Simulation summary

With PBEsol on HSE06 geometries, we obtain for an N vacancy (charge +1; 6.2 Å into the amorphous Si3N4 from the interface; nearest its centre are Si at 1.6 Å, Si at 1.7 Å and N at 2.4 Å) in a stack of SiO2 on Si3N4 (remark: atoms' shifts narrowly missed their lab check; one small model of the interface) a Si 2p ΔBE due to the defect (initial state, single atom, r = 1.6 Å from the defect centre) of 0.77 eV, a Si 2p ΔBE due to the defect (initial state, single atom, r = 1.7 Å from the defect centre) of 0.35 eV, an initial-state N 1s core-level shift (CLS) in binding energy due to the defect for a single atom at 2.4 Å from its centre (lower in value of 2 inequivalent sites there) of 0.62 eV, a defect-induced N 1s core-level binding energy shift (initial-state approximation, single atom at 2.4 Å from the defect centre, higher-valued of 2 groups there) of 1.26 eV, a Si 2p ΔBE due to the defect (initial state, single atom, r = 2.7 Å from the defect centre) of 0.80 eV and a N 1s ΔBE due to the defect (initial state, single atom, r = 2.7 Å from the defect centre) of 0.72 eV. Calculations on Ga on Zn's site next to N on O's site in wurtzite ZnO (space group P63mc) (charge +1, spin 1/2, about Cs symmetry, nucleus: N with 1 Ga at 1.89 Å and 3 Zn at 1.99 to 2.15 Å, part of the defect and with the most spin) with HSE yield an isotropic part of the nitrogen-14 hyperfine tensor of 20.8 MHz, a dipolar hyperfine coupling T of ¹⁴N (A∥ = A_iso + 2T) of 32.7 MHz, a C_Q(¹⁴N) of 5.35 MHz, an asymmetry parameter η of 0.28, a Voronoi atomic spin population ρ of 0.713 electrons and a PAW-sphere s spin population of the atom of 0.017 electrons. Calculations on C on N's site next to a vacancy of N in β-Si3N4 (space group P63/m) (on the N site with 3 Si neighbours at a mean 1.73 Å and the N site with 3 Si neighbours at a mean 1.74 Å, net spin 0 μB at charge 0 and 1 μB at charge -1) with HSE (remark: such values missed their lab check) yield a Franck–Condon relaxation energy in charge state 0 after a vertical transition from charge state -1 of 1.15 eV and a Franck–Condon relaxation energy in charge state -1 after a vertical transition from charge state 0 of 1.58 eV. Calculations on atomic H adsorbed on Ru(10-15) precovered with 1.2 dmbd per nm² (1.69 nm² cell, dmbd: 2,3-dimethylbutadiene) with rev-vdW-DF2 yield a q_Bader(ads) of -0.29 e, a ΔΦ_ads of 0.04 eV and a highest-frequency harmonic mode of the adsorbate of 1283 cm-1. Calculations on an O atom (neighbours Ga at 1.89 Å (which has 4 O), Ga at 1.90 Å (4 O), Ga at 1.96 Å (4 O)) in gallium zinc oxide (amorphous, 5 Ga per 1 Zn) (defect-free, quenched sample 4, 1 eV broadening, energy scale calibrated to ZnO's measured peak) with LAK with a full core hole on r2SCAN geometries (remark: such values missed their lab check; a learned potential made the glass) yield a leading-edge position of the O K-edge XAS at σ_abs = 0.25 Mb of 532.88 eV, an O K-edge absorption centroid position in the 528–548 eV window of 538.58 eV, a X-ray absorption peak energy E_p (O K edge, 1st of 2 peaks) of 534.3 eV and an O K-edge XAS peak position (peak 2 of 2) of 539.8 eV. Calculations on parallel-stacked bilayer GeI2 sliding from AbC AbC to AbC BcA (sites lettered from the bottom, anions in capitals) with LDA (remark: not checked against measurements) yield an in-plane lattice constant held at the single-layer value of 4.137 angstrom, a barrier for layer sliding away from the AbC AbC registry of 21.49 meV per unit cell, a sliding barrier per area out of AbC AbC stacking of 1.450 meV/Å², a sliding energy barrier from AbC BcA stacking of 12.43 meV per unit cell and an ideal interlayer shear strength for sliding from AbC AbC stacking of 294 MPa. With r2SCAN+rVV10, we obtain for the reaction Ti-O + H2S → Ti-SH + H-O of one molecule with one Ti-O bond in a-TiO2 (at one 1.88 Å bond picked for a low transition state, with the attacked Ti bonded to 6 O, and the leaving O to 3 Ti at angles of 94° and 131° to the bond, at the transition state) (remark: a learned potential made the glass; other bonds change too; the attacked bond doesn't fully break; a higher saddle may lie on the way) an atoms-in-molecules (AIM) charge on the Ti undergoing attack of 2.24 e, a partial charge (Bader) on the leaving O of -1.21 e, a Bader charge on the S atom of the molecule of -0.30 e and a QTAIM charge of the transferred H atom of 0.43 e. Calculations on a surface O atom (bonded to H and Zr, and to Ga of the adsorbate; 0.9 Å above the adsorbate-free surface's top heavy atom) beside intact adsorbed GaEt3 on hydroxylated monoclinic ZrO2(-111) surface (4.5 bridging OH/nm²) (coverage 0.75 per nm²) with r2SCAN+rVV10 (remark: a bond of the surface opens) yield a r(O-H) of 0.96 angstrom, a r(O-Zr) of 2.14 angstrom and a d(O–Ga_ads) of 2.02 angstrom. Calculations on the reaction Fe* + F* + Al(CH3)3(g) → Fe(CH3)* + AlF(CH3)2(g) at a top Fe atom (originally bonded to 5 F) on fivefold site of FeF3(01-12) (1.33 nm² cell) with RPBE//r2SCAN+rVV10 (remark: not checked against measurements; its electronic state is in doubt) yield a ligand uptake energy (negative = exothermic) of -0.68 eV. With HSE06 at r2SCAN's lattice, we obtain for the aluminum–titanium complex (Al_{Si}–Ti_{Hf}) in zircon-type hafnium silicate (charge -1, Cs symmetry, local vibrational mode: the highest of 2, in a phonon gap) (remark: its lab check passed, but had no case like this) a mode frequency (harmonic) of 820 cm-1. Calculations on the reaction Me-amd* → CH3NC(CH3)NCH2* + H* on Al-terminated Ni2Al3(10-11) (Me-amd: N,N'-dimethylacetamidinate) with optB88-vdW//rev-vdW-DF2 (remark: the same calculation in rev-vdW-DF2 missed its lab check) yield a forward activation barrier from the adsorbed reactant of 1.16 eV. With r2SCAN+rVV10 on rescaled rev-vdW-DF2 geometries, we obtain for subsurface interstitial F under the Al/Ir-terminated IrAl(110) surface (the most weakly bound atom of an adsorbed layer of 5.9 F atoms/nm² (3 per cell), with the others left on the surface, most stable site up to 2.15 Å deep) (remark: the same calculation in rev-vdW-DF2 missed its lab check on pure metals; a whole plane shifted sideways, so it may depend on the slab's size) an energy relative to adsorbed F of 5.20 eV. With G0W0@ωB97X-D3(BJ)//ωB97X-D3(BJ), we obtain for gaseous GaCl(NEt2) (name: chloro(diethylamido)gallium) (remark: not checked against measurements) a negative of the energy of occupied level 25 relative to vacuum, counted from the highest, degenerate levels grouped of 27.8 eV. With transition-state theory on RPBE with PBEsol's prefactor, we obtain for a single Ru adatom at a close-packed step of V(110) (remark: the same calculation in r2SCAN+rVV10 missed its lab check on barriers) a terrace site-to-site jump frequency per path at 25 °C of 5.1e+06 s⁻¹, a terrace site-to-site jump frequency per path at 100 °C of 6.6e+07 s⁻¹, a terrace site-to-site jump frequency per path at 250 °C of 1.2e+09 s⁻¹ and a terrace site-to-site jump frequency per path at 400 °C of 6.1e+09 s⁻¹. With GGA-PBEsol, we obtain for a lone Au ad-atom on Rh(110) (remark: the same calculation in r2SCAN+rVV10 missed its lab check on barriers) an adatom migration barrier for hopping in the most favorable direction of 0.615 eV, an activation energy for surface diffusion by hopping, second-lowest-barrier direction of 1.164 eV and an energy barrier for the exchange mechanism with a surface atom of 1.076 eV. With DD-PBE0 on HSE06 geometries, we obtain for Ti on Al's site next to Y on Al's site in wurtzite AlN (space group P63mc) (charge -1, spin 1, about Cs symmetry, nucleus: Al with 4 N at 1.85 to 1.92 Å, 2.87 Å from the atom with the most spin, mean of 2 alike) (remark: the isotropic part lacks core polarization) an a_iso(²⁷Al) of 5.62 MHz and a ²⁷Al anisotropic hyperfine constant b (A∥ = a + 2b) of 0.43 MHz. Calculations on a Zn atom (bonded to 4 O; 2.45 Å from the defect) at interstitial H (charge -1; as a hydroxyl; nearest metals In at 2.4 Å, Zn at 2.5 Å, Zn at 2.5 Å, In at 2.6 Å and Zn at 3.4 Å) in amorphous In-Zn oxide (In:Zn = 1:2) with r²SCAN (remark: such values missed their lab check; a learned potential made the glass; it may ionize in a larger cell; metals trap two of the electrons, and in HSE06 such forms are almost never as stable as charge +1) yield a nuclear quadrupole coupling constant C_Q of ⁶⁷Zn of -16.3 MHz and an electric field gradient asymmetry parameter of 0.28. Calculations on the reaction SiH4* → SiH3* + H* on Si-terminated NiSi2(111) precovered with 9.5 Cl per nm² (1.15 nm² cell) with harmonic transition-state theory on r2SCAN+rVV10//rev-vdW-DF2 (remark: the same calculation in rev-vdW-DF2 missed its lab check on clean surfaces' barriers; the surface itself rearranges; the layer rearranges into a higher form than its reference, and a lower one may exist) yield a log10 of the forward rate constant in s⁻¹ at 200 °C of -6.0, a log10 of the forward rate constant in s⁻¹ at 300 °C of -3.2, a log10 of the forward rate constant in s⁻¹ at 400 °C of -1.2, a log10 of the reverse rate coefficient in s⁻¹ per surface site at 300 °C, for unit coverages of the reacting species of 4.0 and a log10 of the reactive sticking probability at 300 °C, assuming no blocking by the layer of -15.0. Calculations on a freestanding [100]-oriented nanowire, 1.01 nm in diameter, of tantalum carbide (TaC) (space group Fm-3m) (32 atoms per repeat, as Ta16C16, 300 K, current along the wire) with PBEsol + non-self-consistent spin-orbit coupling on rescaled r2SCAN geometries (remark: not checked against measurements) yield a ballistic Landauer conductance at μ − E_F = -0.2 eV of 7.66 G₀, a ballistic Landauer conductance at μ − E_F = -0.1 eV of 8.33 G₀, a ballistic Landauer conductance at μ − E_F = +0.1 eV of 9.99 G₀ and a ballistic Landauer conductance at μ − E_F = +0.2 eV of 9.74 G₀. Calculations on Ti(CH3)Cl3_ad → TiCl3_ad + CH3_ad on C-precovered Al3Ti(110) (Al-term., 10.7 C_ad/nm²) (1.4 nm² cell) with optB88-vdW//rev-vdW-DF2 (remark: the same calculation in rev-vdW-DF2 missed its lab check on clean surfaces' barriers; the layer has a lower arrangement that the search missed; the surface itself rearranges; counts from the reactant's rearranged layer; the top may be too high, as its layer is in a higher form than the reactant's; may include a further rebuilding of the surface; the clean surface was searched harder than the layer) yield a coverage-induced shift of the transition-state energy from its clean-surface value, both relative to the gas phase of -1.81 eV. Calculations on a complex of one oxygen vacancy and 2 hydrogen atoms near the interface of orthorhombic-phase Hf0.5Zr0.5O2(100) on amorphous SiO2 (1.9 Å into the amorphous SiO2 from interface 1) with HISS (remark: one site in one model; the defect moves or rebonds away from this site; a nearby site is lower; a lower state of another sort isn't counted; the passivant doesn't stay bonded at the defect; not checked against measurements) yield a total detachment energy of 2 H to free atoms at unchanged charge state +2 of 6.97 eV and a binding energy (positive if bound) relative to 2 free H atoms (Fermi level at the VBM of orthorhombic Hf0.5Zr0.5O2) of 11.85 eV. With r2SCAN+rVV10, we obtain for the etch step (*Si)GeI3 + H2O(g) → *SiH + GeI3(OH)(g) (H2O breaking the last Ge-Si back bond) on Si(111) with a monolayer of H (one on each outermost Si atom) (1.15 nm² cell) a new Si-H bond length in the product of 1.50 angstrom. Calculations on the polar Pca2₁ phase of HfO2 with 6.25 cat.% Sr and 12.5 cat.% Ta (stress-free, one quasi-random Hf26Ta4Sr2O64 cell) with r²SCAN yield a mean static dielectric constant at fixed strain of 25.2, a long-axis (a) static dielectric constant, strain-clamped of 20.8, a static dielectric constant along b at fixed strain of 29.0 and an ε_cc(0) at fixed strain, c being the polar axis of 25.6. With binary-encounter-Bethe (BEB) theory on G0W0 levels//ωB97X-D3(BJ), we obtain for gaseous Co(CF3)(CO)4 (name: tetracarbonyl(trifluoromethyl)cobalt) (remark: not checked against measurements) a total electron-impact ionization cross section at 10 eV of 0.110 Å², a total electron-impact ionization cross section at 12 eV of 0.482 Å², a total electron-impact ionization cross section at 15 eV of 1.16 Å², a total electron-impact ionization cross section at 20 eV of 3.86 Å², a total electron-impact ionization cross section at 30 eV of 10.0 Å² and a total electron-impact ionization cross section at 50 eV of 16.5 Å². With PBEsol ΔSCF on r2SCAN+rVV10 geometries, we obtain for a C atom (in CH3; bonded to 3 H, and to Ti of the surface) of the adsorbed product of the step AlMe2Cl → AlMeCl* + Me* on bare TiN(100) (coverage 0.86 per nm²) (remark: not checked against measurements; the program warned about the relaxation's electronic state; the product may have lower forms) a C 1s CLS (reference: C bonded to 3 H and Al in AlMe2Cl gas, WF of the adsorbate-free surface added) of -4.17 eV. Calculations on an O atom (bonded to 1 In and 3 Zn; 2.85 Å from the defect) at an O vacancy (charge +2; the missing O was bonded to 1 In and 2 Zn; nearest metals Zn at 2.2 Å, In at 2.2 Å, Zn at 2.2 Å, Zn at 2.5 Å and Zn at 2.8 Å) in amorphous In-Zn oxide (In:Zn = 1:3) with LAK on r2SCAN geometries (remark: such values missed their lab check; a learned potential made the glass) yield a ¹⁷O quadrupole coupling C_Q (eQV_zz/h) of -1.74 MHz. Calculations on gaseous Zn(CF3)2 (name: bis(trifluoromethyl)zinc) with binary-encounter-Bethe (BEB) theory on G0W0 levels//ωB97X-D3(BJ) (remark: not checked against measurements) yield a total electron-impact ionization cross section at 100 eV of 12.7 Å², a total electron-impact ionization cross section at 200 eV of 12.0 Å², a total electron-impact ionization cross section at 500 eV of 8.29 Å² and a total electron-impact ionization cross section at 1000 eV of 5.40 Å². Calculations on the ligand transfer F* + Ga(NMe2)3 → NMe2* + GaF(NMe2)2, which hands NMe2 to a top Al atom (originally bonded to 2 O and 2 F) on amorphous Al2O3 (7.2 F nm⁻²) (1.11 nm² cell) with r2SCAN+rVV10 (remark: one patch of a glass that a learned potential made; the surface is metastable, as it has a lower form) yield a difference in zero-point energy between the transition state and the adsorbed state (TS minus adsorbed) of 0.02 eV, a ZPE correction to the transition-state energy (vs. separated reactants) of 0.03 eV, a ZPE contribution to the adsorption energy of the unreacted adsorbed state of 0 eV and a ΔE_ZPE for the reaction, from isolated reactants to isolated products of 0.00 eV. Calculations on the etch step (*Si)GeH3 + *Ge-H → *Si + *Ge + GeH4(g) (GeH4 leaving, with a neighbour's H; once the site has reacted with 2 H2) on (100) surface of Si0.5Ge0.5 in the 2×1 reconstruction with one H at each end of every dimer (at the Ge that starts bonded to H at 1.53, H at 1.53, H at 1.54 and Si at 2.40 Å, whose 2.40 Å bond breaks, 1.22 nm² cell) with r2SCAN+rVV10 (remark: this method missed its lab check on barriers; may include the relief of strain in an etched pit; one random arrangement of the alloy) yield a backward activation energy E_a,b (adsorbed products as reference) of 0.54 eV. Calculations on the surface reaction SiCl3F_ads → SiCl3_ads + F_ads on CoSi2(110), Co/Si termination with optB88-vdW//rev-vdW-DF2 (remark: the same calculation in rev-vdW-DF2 missed its lab check; the path may rise further; only an estimate, as no saddle converged) yield a forward activation barrier from the adsorbed reactant of 0.74 eV and a transition-state energy relative to the gas-phase reactant of 0.22 eV. Calculations on a free-standing (100) film of 8 cation layers cut from tetragonal (P42/nmc) Hf0.5Zr0.5O2 (indexed on a 3.6 × 3.6 × 5.2 Å cell, Hf and Zr in alternate planes, with 5 H2O taken up on each face per 37 Å² cell) with r2SCAN+rVV10 (remark: not checked against measurements; it may have no barrier to the lower form; only metastable) yield an E − E_ref (ref.: bulk monoclinic P21/c with isolated H2O at 0 K) of -143.4 meV per cation and a ΔE above the lowest-energy configuration found for the same film of 6 meV per cation. Calculations on the reaction O-H* + SiH3(NsBu2) → O-SiH3* + HNsBu2 (first ligand exchange; NsBu2 = di-sec-butylamido) on amorphous SiO2 with 4.1 OH per nm² (1.45 nm² cell) with HSE06-D3(BJ)//r2SCAN+rVV10 with a ωB97M-V cluster correction (remark: not checked against measurements; one patch of a glass that a learned potential made) yield an E(pre-reaction complex) − E(surface) − E(gas-phase reactant) of -1.12 eV, an energy of the separated products relative to the separated reactants of -0.72 eV, a reaction energy from isolated reactants to adsorbed products (before desorption) of -1.51 eV and a gaseous product desorption energy of 0.79 eV.